{"formula": "α-quartz SiO₂", "case": "substitutional gallium impurity at the silicon site complexed with a substitutional phosphorus impurity at the silicon site, charge -1, spin 1/2, about C1 symmetry, nucleus: O with 1 Si at 1.61 Å and 1 P at 1.70 Å, 1.7 Å from the atom with the most spin", "xc": "PBEsol on HSE06 geometries", "remark": "this charge is never the stable one", "¹⁷O hyperfine coupling (A_xx + A_yy + A_zz)/3 [MHz]": -150, "¹⁷O anisotropic hfi parameter (A∥ − a)/2 [MHz]": -26.1, "eQV_zz/h at the ¹⁷O nucleus [MHz]": -5.57, "site spin magnetisation (Voronoi-cell integration) [electrons]": 0.172}
{"formula": "β-Ga₂O₃", "sg": "C2/m", "case": "substitutional nitrogen impurity at the oxygen site complexed with a substitutional nitrogen impurity at the oxygen site, charge -1, spin 1/2, on the O site with 3 Ga at a mean 1.87 Å and the O site with 3 Ga at a mean 1.87 Å, about C2h symmetry, nucleus: O with 3 Ga at 1.86 to 1.94 Å, 3.07 Å from the atom with the most spin, mean of 4 alike", "xc": "r²SCAN on HSE06 geometries", "remark": "this charge is never the stable one; in a test radical the isotropic part was over 25% off the all-electron value", "¹⁷O hyperfine coupling (A_xx + A_yy + A_zz)/3 [MHz]": -1.78, "¹⁷O anisotropic hfi parameter (A∥ − a)/2 [MHz]": -1.22}
{"formula": "sapphire (Al₂O₃)", "case": "substitutional antimony impurity at the aluminum site, charge -1, spin 1/2, about C3 symmetry, nucleus: O with 4 Al at 1.88 to 2.00 Å, 2.93 Å from the atom with the most spin, mean of 3 alike", "xc": "DD-PBE0 on HSE06 geometries", "¹⁷O hyperfine coupling (A_xx + A_yy + A_zz)/3 [MHz]": -41.7, "¹⁷O anisotropic hfi parameter (A∥ − a)/2 [MHz]": -4.97, "eQV_zz/h at the ¹⁷O nucleus [MHz]": 2.33, "site spin magnetisation (Voronoi-cell integration) [electrons]": 0.051}
{"formula": "MgO", "sg": "Fm3̄m", "case": "hydrogen interstitial defect complexed with a hydrogen interstitial defect, charge +1, spin 1/2, about D2h symmetry, nucleus: O with 1 H at 1.11 Å and 4 Mg at 2.02 to 2.14 Å, with the most spin, mean of 2 alike", "xc": "r²SCAN on HSE06 geometries", "remark": "this charge is never the stable one; in a test radical the isotropic part was over 25% off the all-electron value", "¹⁷O hyperfine coupling (A_xx + A_yy + A_zz)/3 [MHz]": -199, "¹⁷O anisotropic hfi parameter (A∥ − a)/2 [MHz]": -38.8}
{"formula": "monoclinic ZrO2", "sg": "P21/c", "case": "Fe on Zr's site, charge 0, spin 2, about C1 symmetry, nucleus: O with 1 Fe at 2.00 Å and 3 Zr at 2.20 to 2.36 Å, 2.0 Å from the atom with the most spin", "xc": "PBEsol on HSE06 geometries", "remark": "the ground state is unsure", "¹⁷O hyperfine coupling (A_xx + A_yy + A_zz)/3 [MHz]": -3.11, "¹⁷O anisotropic hfi parameter (A∥ − a)/2 [MHz]": 1.39, "eQV_zz/h at the ¹⁷O nucleus [MHz]": -3.58, "site spin magnetisation (Voronoi-cell integration) [electrons]": 0.033}
{"formula": "wurtzite ZnO", "sg": "P63mc", "case": "N on O's site next to interstitial H, charge +1, spin 1/2, about Cs symmetry, nucleus: O with 4 Zn at 1.89 to 2.00 Å, 3.21 Å from the atom with the most spin", "xc": "PBEsol on HSE06 geometries", "¹⁷O hyperfine coupling (A_xx + A_yy + A_zz)/3 [MHz]": -3.07, "¹⁷O anisotropic hfi parameter (A∥ − a)/2 [MHz]": -8.06, "eQV_zz/h at the ¹⁷O nucleus [MHz]": -0.48, "site spin magnetisation (Voronoi-cell integration) [electrons]": 0.048}
{"formula": "rutile SnO₂", "sg": "P4₂/mnm", "case": "substitutional carbon impurity at the oxygen site, charge -1, spin 1/2, about C2v symmetry, nucleus: O with 3 Sn at 2.04 to 2.11 Å, 3.0 Å from the atom with the most spin, mean of 4 alike", "xc": "HSE06 hybrid DFT", "¹⁷O hyperfine coupling (A_xx + A_yy + A_zz)/3 [MHz]": -1.51, "¹⁷O anisotropic hfi parameter (A∥ − a)/2 [MHz]": -1.48, "eQV_zz/h at the ¹⁷O nucleus [MHz]": 6.49, "asymmetry parameter η": 0.33, "site spin magnetisation (Voronoi-cell integration) [electrons]": 0.007, "net p-electron spin within the atom's projector augmented-wave sphere [electrons]": 0.005}
{"formula": "hexagonal La₂O₃", "case": "oxygen-site vacancy complexed with a hydrogen interstitial defect, charge -2, spin 3/2, on the O site with 4 La at a mean 2.39 Å, about C3v symmetry, nucleus: O with 4 La at 2.34 to 2.44 Å, 4.62 Å from the atom with the most spin, mean of 3 alike", "xc": "DD-PBE0 on HSE06 geometries", "remark": "the ground state is unsure", "¹⁷O hyperfine coupling (A_xx + A_yy + A_zz)/3 [MHz]": -0.55, "¹⁷O anisotropic hfi parameter (A∥ − a)/2 [MHz]": -0.59, "eQV_zz/h at the ¹⁷O nucleus [MHz]": -0.63, "site spin magnetisation (Voronoi-cell integration) [electrons]": 0.030}
{"formula": "hafnon (HfSiO₄)", "case": "substitutional nitrogen impurity at the oxygen site complexed with a hydrogen interstitial defect, charge -1, spin 1/2, about C1 symmetry, nucleus: O with 1 Si at 1.61 Å and 2 Hf at 2.18 Å, 2.18 Å from the atom with the most spin", "xc": "DD-PBE0 on HSE06 geometries", "remark": "this charge is never the stable one", "¹⁷O hyperfine coupling (A_xx + A_yy + A_zz)/3 [MHz]": 7.51, "¹⁷O anisotropic hfi parameter (A∥ − a)/2 [MHz]": -1.49, "site spin magnetisation (Voronoi-cell integration) [electrons]": 0.044}
{"formula": "HfO2", "sg": "Pca21", "case": "vacancy of Hf next to a vacancy of O, charge -1, spin 1/2, on the O site with 3 Hf at a mean 2.10 Å, about C1 symmetry, nucleus: O with 3 Hf at 2.03 to 2.14 Å, 2.72 Å from the atom with the most spin", "xc": "HSE06 hybrid DFT", "remark": "this charge is never the stable one; the electron may be partly the host's own", "¹⁷O hyperfine coupling (A_xx + A_yy + A_zz)/3 [MHz]": -3.82, "¹⁷O anisotropic hfi parameter (A∥ − a)/2 [MHz]": -2.89, "eQV_zz/h at the ¹⁷O nucleus [MHz]": 2.27, "asymmetry parameter η": 0.41, "site spin magnetisation (Voronoi-cell integration) [electrons]": 0.014, "net s-electron spin within the atom's projector augmented-wave sphere [electrons]": 0.001}
{"formula": "InGaZnO₄", "sg": "P2/m", "case": "substitutional lithium impurity at the zinc site complexed with a substitutional silicon impurity at the gallium site, Ga and Zn ordered in rows, charge +1, spin 1/2, about C1 symmetry, nucleus: O with 2 Ga at 1.86 to 2.08 Å and 2 Zn at 2.04 to 2.05 Å, 2.68 Å from the atom with the most spin", "xc": "DD-PBE0 on HSE06 geometries", "¹⁷O hyperfine coupling (A_xx + A_yy + A_zz)/3 [MHz]": -3.06, "¹⁷O anisotropic hfi parameter (A∥ − a)/2 [MHz]": -7.58, "eQV_zz/h at the ¹⁷O nucleus [MHz]": -2.72, "site spin magnetisation (Voronoi-cell integration) [electrons]": 0.039}
{"formula": "β-Si3N4", "sg": "P63/m", "case": "P on Si's site next to interstitial O, charge 0, spin 1/2, about Cs symmetry, nucleus: O with 1 P at 1.49 Å, part of the defect, 4.48 Å from the atom with the most spin", "xc": "HSE06 hybrid DFT", "¹⁷O hyperfine coupling (A_xx + A_yy + A_zz)/3 [MHz]": 0.01, "¹⁷O anisotropic hfi parameter (A∥ − a)/2 [MHz]": -0.10, "eQV_zz/h at the ¹⁷O nucleus [MHz]": -4.77, "asymmetry parameter η": 0.24, "site spin magnetisation (Voronoi-cell integration) [electrons]": 0.000}
{"formula": "Si₂N₂O", "sg": "Cmc2₁", "case": "oxygen-on-nitrogen antisite, charge 0, spin 1/2, about C1 symmetry, nucleus: O with 2 Si at 1.62 Å, 3.78 Å from the atom with the most spin", "xc": "DD-PBE0 on HSE06 geometries", "remark": "this charge is never the stable one", "¹⁷O hyperfine coupling (A_xx + A_yy + A_zz)/3 [MHz]": -2.44, "¹⁷O anisotropic hfi parameter (A∥ − a)/2 [MHz]": -0.19, "eQV_zz/h at the ¹⁷O nucleus [MHz]": -5.29, "site spin magnetisation (Voronoi-cell integration) [electrons]": 0.001}
{"formula": "anatase TiO2", "sg": "I41/amd", "case": "N on O's site, charge 0, spin 1/2, about C2v symmetry, nucleus: O with 3 Ti at 1.93 to 1.99 Å, 2.75 Å from the atom with the most spin, mean of 4 alike", "xc": "HSE06 hybrid DFT", "remark": "this charge is never the stable one", "¹⁷O hyperfine coupling (A_xx + A_yy + A_zz)/3 [MHz]": -10.2, "¹⁷O anisotropic hfi parameter (A∥ − a)/2 [MHz]": -5.78, "eQV_zz/h at the ¹⁷O nucleus [MHz]": -1.03, "asymmetry parameter η": 0.67, "site spin magnetisation (Voronoi-cell integration) [electrons]": 0.035, "net s-electron spin within the atom's projector augmented-wave sphere [electrons]": 0.001}
{"formula": "bixbyite In₂O₃", "sg": "Ia3̄", "case": "hydrogen interstitial defect complexed with an oxygen interstitial, charge 0, spin 1/2, about C1 symmetry, nucleus: O with 4 In at 2.12 to 2.26 Å and 1 O at 2.42 Å, 2.42 Å from the atom with the most spin", "xc": "r²SCAN on HSE06 geometries", "remark": "this charge is never the stable one; in a test radical the isotropic part was over 25% off the all-electron value", "¹⁷O hyperfine coupling (A_xx + A_yy + A_zz)/3 [MHz]": -34.5, "¹⁷O anisotropic hfi parameter (A∥ − a)/2 [MHz]": -22.2}
{"formula": "HfZrO4", "sg": "Pc", "case": "La on Zr's site, polar orthorhombic phase, Hf and Zr in alternate (001) planes, charge +1, spin 1, about C1 symmetry, nucleus: O with 1 O at 2.08 Å, 1 Hf at 2.09 Å, 1 Zr at 2.13 Å and 1 La at 2.31 Å, 5.24 Å from the atom with the most spin", "xc": "r²SCAN on HSE06 geometries", "remark": "a lower, rearranged state exists; the defect's images may have set the spin's place; in a test radical the isotropic part was over 25% off the all-electron value", "¹⁷O hyperfine coupling (A_xx + A_yy + A_zz)/3 [MHz]": -41.3, "¹⁷O anisotropic hfi parameter (A∥ − a)/2 [MHz]": -41.0}
{"formula": "tetragonal GeO₂", "case": "germanium-site vacancy, charge -2, spin 1, about Ci symmetry, nucleus: O with 3 Ge at 1.88 to 1.93 Å, 2.48 Å from the atom with the most spin, mean of 2 alike", "xc": "DD-PBE0 on HSE06 geometries", "¹⁷O hyperfine coupling (A_xx + A_yy + A_zz)/3 [MHz]": -7.62, "¹⁷O anisotropic hfi parameter (A∥ − a)/2 [MHz]": -6.34, "eQV_zz/h at the ¹⁷O nucleus [MHz]": 7.11, "site spin magnetisation (Voronoi-cell integration) [electrons]": 0.067}